Simulation summary

1. SiH4 adsorbed on Si-terminated TaSi2(10-12) precovered with 11.8 Si per nm², 1.53 nm² cell: r2SCAN+rVV10//rev-vdW-DF2 (remark: the same calculation in rev-vdW-DF2 missed its lab check on clean surfaces; an adsorbed state may be short-lived; the clean surface was searched harder than the layer; it binds differently on the clean surface) ΔΔE_ads vs. clean surface (positive = weaker binding) 0.59 eV
2. a-Ga-Zn-O (cation ratio Ga:Zn = 2:1), Ga atom (bonded to 4 O; 3.10 Å from the defect) at an O vacancy holding two H (charge +2; as one H on metal and a hydroxyl; the missing O was bonded to 2 Ga and 1 Zn; nearest metals Ga at 1.7 Å, Zn at 2.0 Å, Ga at 2.5 Å, Zn at 2.9 Å and Ga at 3.1 Å): LAK on r2SCAN geometries (remark: such values missed their lab check; a learned potential made the glass; includes a lasting rearrangement of the glass) ⁷¹Ga C_Q 11.1 MHz
3. AlSc (Pm$\bar{3}$m), unsupported (100) film with a thickness of 2.87 nm, made, thickness 17 atomic layers, two Al-terminated surfaces, T = 300 K, I ∥ [010]: PBEsol on rescaled r2SCAN geometries (remark: not checked against measurements) ballistic-limit G/W (chemical potential shift Δμ = -0.2 eV) 14.7 G₀/nm, ballistic-limit G/W (chemical potential shift Δμ = -0.1 eV) 14.1 G₀/nm, ballistic-limit G/W (chemical potential shift Δμ = +0.1 eV) 12.9 G₀/nm, ballistic-limit G/W (chemical potential shift Δμ = +0.2 eV) 13.0 G₀/nm
4. Si0.5Ge0.5(100)-(2×1), with one Cl on each dimer atom, etch step (*Si)SiCl3 + H(g) → *Si• + SiHCl3(g) (H• breaking the last Si-Si back bond; once the site has reacted with 2 Cl2), at a site where one Si atom starts bonded to Cl at 2.05, Cl at 2.06, Cl at 2.06, Si at 2.46 Å, 1.22 nm² cell: rev-vdW-DF2//r2SCAN+rVV10 (remark: not checked against measurements; includes the strain of a crowded layer; one random arrangement of the alloy) reactant adsorption energy before reaction (negative means binding) -0.06 eV, energy of reaction between the separated reactants and the separated products -3.22 eV, ΔE$_{rxn}$ (separated reactants → adsorbed products, before desorption) -3.51 eV, E$_{des}$(product) 0.29 eV
5. beta-Si3N4 (P63/m), C on Si's site next to Hf on Si's site, charge -1, spin 1/2, about Cs symmetry, nucleus: Hf with 5 N at 2.01 to 2.30 Å, part of the defect, 2.97 Å from the atom with the most spin: DD-PBE0 on HSE06 geometries net spin within the atom's Voronoi cell 0.032 electrons
6. B_Si–H complex near the Si(001)/SiO$_2$ interface, 7.8 angstroms inside the silicon from interface 1: HSE06 hybrid DFT (remark: one site in one model; this method missed its lab check) isotropic 29Si hyperfine splitting constant of the atom bearing the most spin density, in the -1 charge state -152.5 MHz
7. wurtzite GaN (P63mc), Cd on Ga's site next to interstitial Ga, charge +1, spin 1/2, about Cs symmetry, nucleus: N with 3 Ga at 1.90 to 1.92 Å and 1 Cd at 2.21 Å, 2.73 Å from the atom with the most spin, mean of 2 alike: DD-PBE0 on HSE06 geometries (remark: this charge is never the stable one) ¹⁴N Fermi contact hyperfine constant 39.6 MHz, ¹⁴N dipolar HFCC A$_{dip}$ (A∥ = A$_{iso}$ + 2A_dip) 5.06 MHz, e²Qq/h (¹⁴N) -0.77 MHz, net spin within the atom's Voronoi cell 0.104 electrons
8. decomposition of adsorbed Ti(C$_6$H$_6$)$_2$ to adsorbed Ti(C$_6$H$_6$) and adsorbed C$_6$H$_6$ on Si/Ti-terminated Ti$_5$Si$_3$(0001): optB88-vdW//rev-vdW-DF2 (remark: this method puts whole depositions too far uphill; the program warned about an electronic state) energy change of the surface reaction, each species adsorbed on its own -1.43 eV
9. reaction 4 HfCpCl3(g) + 4 SiH2I2(g) → HfSi2(s) + 3 HfCl4(g) + 2 SiI4(g) + 10 C2H2(g) + 4 H2(g): r2SCAN+rVV10//rev-vdW-DF2 (remark: this method missed its lab check, putting depositions too far uphill) reaction energy without zero-point or thermal corrections 26.31 eV, ΔG$_{rxn}$ (200 °C, each gas at 1 bar) 17.49 eV, ΔG$_{rxn}$ (300 °C, each gas at 1 bar) 15.88 eV, ΔG$_{rxn}$ (400 °C, each gas at 1 bar) 14.26 eV
10. the reaction Co(iPr-amd)2* → Co(CH3CH(CH3)NC(CH2)NCH(CH3)CH3)(iPr-amd)* + H* on Si-terminated CoSi2(111) precovered with 4.0 I per nm², 1.49 nm² cell, iPr-amd: N,N'-diisopropylacetamidinate: r2SCAN+rVV10//rev-vdW-DF2 (remark: the same calculation in rev-vdW-DF2 missed its lab check on clean surfaces' barriers; any barrier to entering the layer is left out; may be bound too weakly, as this method favours another spin) transition-state energy relative to the gas-phase reactant 0.66 eV
11. hydroxylated α-Al$_2$O$_3$(0001) with 15.3 bridging OH/nm², reaction Fe(CO)5 → Fe(CO)4* + CO (neutral ligand's displacement), 1.37 nm² surface cell: RPBE//r2SCAN+rVV10 (remark: not checked against measurements) surface reaction barrier from the adsorbed reactant, E$_{act}$ 1.92 eV, transition-state energy relative to the separated reactants 2.27 eV, reverse barrier height with respect to the products in their adsorbed state 0.57 eV, overall reaction barrier, maximum energy rise from any state to a subsequent state, including product desorption 2.27 eV
12. polar o-Hf$_{0.5}$Zr$_{0.5}$O$_2$ co-doped on the cation sublattice with Ge (6.25%) and Ce (6.25%), zero pressure, one Hf$_{14}$Zr$_{14}$Ge$_2$Ce$_2$O$_{64}$ SQS: r2SCAN+rVV10 density 7.997 g/cc, effective polar optical phonon frequency 286 cm-1